* an N vacancy near the interface of Al2O3 on GaN(0001), 1.5 Å into the GaN from interface 1, the Ga face, (0001), of GaN against Al2O3: TASK (remark: one site in one model; a metastable level in HSE06; the same calculation in HSE06 missed its lab check) trap energy E_T − E_V for the 0/-1 transition, with respect to the GaN valence band 2.29 eV
* interstitial hydrogen near the interfaces of SiO2 with the two polar faces of GaN, Ga-polar (0001) GaN/SiO2 interface #1, site 5.0 Å into GaN, 1-fold coordinated to N at q = +1, 3-fold to Ga at q = -1: HISS (remark: one site in one model; one charge is only metastable; the same calculation in HSE06 missed its lab check) trap energy E_T − E_V for the +1/0 transition, with respect to the GaN valence band 4.30 eV